compound; case; functional; remark; height of the mobile cation above the mid-plane of the layer [Å]
a CuInP2S6-type monolayer of AgSbP2S6; relaxed from a polar start; r2SCAN+rVV10; "this method missed its lab check; it has no polar well"; 0.001
a CuInP2S6-type monolayer of CuInP2Se6; at +1% biaxial strain, relaxed from a polar start, dipole pointing up; r2SCAN+rVV10; this method missed its lab check; 1.304